Simulation summary

With r2SCAN ΔSCF, we obtain for an O atom (neighbours Zn at 1.90 Å (which has 3 O), Zn at 1.90 Å (4 O), In at 2.06 Å (6 O); 3.2 Å from the defect) at an O vacancy with one H 3.2 Å away (charge -1; as H on metal; the missing O was bonded to 1 In, 1 Ga and 1 Zn; the metals nearest to the vacant site are In at 1.7 Å, In at 2.0 Å, In at 2.3 Å, Zn at 2.3 Å and Zn at 3.7 Å) in a-InGaZnO (In:Ga:Zn = 5:1:6) (remark: not checked against measurements; a learned potential made the glass; the structure isn't a minimum in HSE06; metals trap two of the electrons, and in HSE06 such forms are almost never as stable as charge +1; without the cell's charged background, about 0.2 eV higher per unit of positive charge) a ΔE_B(O 1s) with respect to the pristine-film O average of -0.36 eV.

With DD-r2SCAN + one-dimensional multiphonon theory with HSE06 coupling, we obtain for the point defect O_{i} in ordered Hf0.5Zr0.5O2 in Pc (total magnetization (μB): 1 for q = +1, 0 for q = 0) (remark: one charge is never the lowest (negative U); the carrier changes its orbital on the way; the host also self-traps holes; from an extrapolated curve; depends on where the coupling is taken; such values missed their lab check badly, and real capture can be far faster) a direct MPE hole capture cross section at 300 K (initial charge 0) of 6e-16 cm².

Calculations on (Be, Ti)-codoped w-AlN with Be on 4.17% and Ti on 4.17% of cation sites (cell and ions relaxed to zero stress, single Al44Be2Ti2N48 SQS cell) with hybrid DFT (HSE06) (remark: the same calculation in r2SCAN+rVV10 missed its lab check) yield a kt² of 7.2 %.

With DFT (r2SCAN), we obtain for (Mg, Ti)-codoped w-AlN with Mg on 8.33% and Ti on 8.33% of cation sites ((0001) epitaxial film, -2% biaxial strain, alloy modeled by one Al40Mg4Ti4N48 SQS) (remark: the same calculation in HSE06 missed its lab check) a calculated electronic band gap (counting any defect levels) of 2.35 eV.

Calculations on a single Cr adatom at a close-packed step of Ir(100) with transition-state theory on r2SCAN+rVV10 (remark: this method missed its lab check on barriers) yield an edge-diffusion jump rate per path along the base of the step at 25 °C of 310 s⁻¹, an edge-diffusion jump rate per path along the base of the step at 100 °C of 36000 s⁻¹, an edge-diffusion jump rate per path along the base of the step at 250 °C of 8.2e+06 s⁻¹ and an edge-diffusion jump rate per path along the base of the step at 400 °C of 1.7e+08 s⁻¹.

Calculations on the splitting of surface-bound N2H4 into 2 surface-bound NH2 fragments on the (110) face of molybdenum already carrying 1.7 C6H6 per square nanometer (lateral cell area: 1.75 nm²) with r2SCAN+rVV10//rev-vdW-DF2 (remark: the same calculation in rev-vdW-DF2 missed its lab check on clean surfaces' barriers; the clean surface's cell may differ in width) yield a change in transition-state energy from the clean surface, with both energies relative to the gas of 0.32 eV.

Calculations on an O atom (neighbours Ga at 1.82 Å (which has 4 O), Ga at 1.84 Å (4 O), Zn at 2.05 Å (4 O)) in a-Ga-Zn-O (cation ratio Ga:Zn = 2:1) (no defects, quench #4, broadening = 1 eV, energy calibrated to expt. ZnO peak) with r2SCAN with a full core hole (remark: such values missed their lab check; a learned potential made the glass) yield a photon energy at which the O K-edge absorption cross section first reaches 0.25 Mb of 532.65 eV, a center of gravity of the O K-edge absorption from 528 to 548 eV of 538.67 eV, an energy of the 1st of 3 peaks in the oxygen K-edge X-ray absorption spectrum of 534.9 eV, an energy of the 2nd of 3 peaks in the O K-edge XANES of 537.9 eV and an energy of the 3rd of 3 absorption maxima at the oxygen K edge of 544.6 eV.

With optB86b-vdW on r2SCAN geometries, we obtain for Zn migration by the vacancy mechanism in OsAl in Pm-3m (on Al's site, paired with a vacancy of Al) (remark: the same calculation in r2SCAN missed its lab check; an upper bound) an activation energy of diffusion at a fixed vacancy concentration of 3.39 eV.